Computed values

the gas-phase protolysis Sc(NH2)Br2 + NH3 → Sc(NH2)2Br + HBr was studied in ωB97X-D3(BJ), where its Sc-Br distance (reacting bond in the first reactant) equals 2.45 Å, its Sc-Br Mayer bond order (reacting bond in the first reactant) equals 1.02, its Hirshfeld charge on the Sc in the first reactant equals 0.66 e, its H-N distance (reacting bond in the second reactant) equals 1.01 Å and its H-N Mayer bond order (reacting bond in the second reactant) equals 1.00.